Simulation summary

| compound | space group | system | theory | remark | result | expt. |
|---|---|---|---|---|---|---|
| HfPb$_{2}$OS$_{3}$ | Immm, orthorhombic | - | r2SCAN meta-GGA | without LO-TO splitting | highest zone-center phonon 485 cm⁻¹ | - |
| HfRb$_{2}$Cl$_{4}$Br$_{2}$ | I4/m, tetragonal | - | HSE06 hybrid DFT | - | density 3.587 g/cm³; mean distance to the nearest neighbour 2.716 Å; lattice constant a 7.444 Å; lattice constant c 10.88 Å; mean distance from the Hf site to its 6 nearest neighbours 2.511 Å | - |
| Fe$_{5}$Hf | F-43m, cubic | uniaxial strain ∥ [110]: +3.6% | r2SCAN meta-GGA | - | magnetic moment 1.96 μB per atom | - |
| HfMgF$_{6}$ | Fm-3m, cubic | - | DFT-LDA | without LO-TO splitting | highest zone-center phonon 693 cm⁻¹ | - |
| Mo$_{3}$TaW$_{2}$ | P2/m, monoclinic | - | SevenNet-0 (machine-learned potential) | - | bulk modulus 258 GPa | - |
| LiRbGeF$_{6}$ | P312, trigonal | sheared by +2.4% between the [0001] and [1-100] axes | HSE06 hybrid DFT | - | theoretical band gap 8.71 eV | - |
| ZnMo$_{4}$SiC$_{2}$ | P-6m2, hexagonal | - | DFT (PBEsol) | - | shear modulus (Hill average) 113.7 GPa; Young's modulus (Hill average) 290.5 GPa; elastic constant C11 351.2 GPa; elastic constant C12 112.2 GPa; elastic constant C13 177.9 GPa; elastic constant C33 321.9 GPa | - |
| InB$_{3}$P$_{2}$As$_{2}$ | Amm2, orthorhombic | - | HSE12s | doubtful | theoretical smallest direct gap 0.498 eV | - |
| CuNiTe | P4/nmm, tetragonal | - | MACE-MPA-0 (machine-learned potential) | - | formation energy -0.06 eV per atom | - |
| ZnBeIBr$_{3}$ | P1, triclinic | - | SevenNet-l3i5+D3(BJ) (machine-learned potential) | - | formation energy -1.03 eV per atom | - |
| TaTiSi | I4/mmm | - | rev-vdW-DF2 | - | volume 15.6 Å³ per atom | - |
| Ca2ZnAsSb | Cmc21 | - | DFT-LDA | - | formation energy -0.94 eV per atom | - |
| SnSTe | P6$_{3}$mc, hexagonal | +2% strain along the [1-100] axis, no transverse cell relaxation | r2SCAN+D3(BJ) | - | mean distance to the nearest neighbour 2.735 Å; shortest distance from Te to its first shell of neighbours 2.891 Å; longest distance from Te to its first shell of neighbours 2.892 Å | - |
| L12 Pt$_{3}$Co | - | - | HSE06 hybrid DFT | without LO-TO splitting | highest zone-center phonon 206 cm⁻¹ | - |
| RhNiF$_{6}$ | R-3, rhombohedral | -1.2% biaxial strain parallel to (0001) | PET-OMat-S (machine-learned potential) | without LO-TO splitting | highest zone-center phonon 591 cm⁻¹ | - |
| fcc platinum | - | +2.25% biaxial strain parallel to (111) | DFT (PBEsol) | - | phonon-limited resistivity at 300 K 8.5 μΩ cm | unstrained Pt (Fm-3m): resistivity 10.6 μΩ cm (wire) |